DFT results

Hf3ZrSn2C2 (P3m1) was studied in r2SCAN, where its occupied Sn 5p band center relative to the Fermi level equals -3.31 eV, its 2p orbital population per C atom (occupied states) equals 3.3 and its occupied C 2p band center relative to the Fermi level equals -3.83 eV.